Calculated properties

crystal	symmetry	theory	result
BaNiCuGa	R3m, rhombohedral	r2SCAN meta-GGA	V_zz(Ga) 12.0 ×10²¹ V/m²; quadrupole asymmetry parameter for gallium 0.00; Ga quadrupolar coupling constant C_Q (absolute value) 49.7 MHz; max. NQR freq. (Ga) 24.8 MHz
BaAg2VSe3S	P1, triclinic	r2SCAN+rVV10	Se 4p orbital occupancy per atom 4.9; occupied Se 4p band centre relative to E_F -3.08 eV; S 3p orbital occupancy per atom 4.9; occupied S 3p band centre relative to E_F -3.52 eV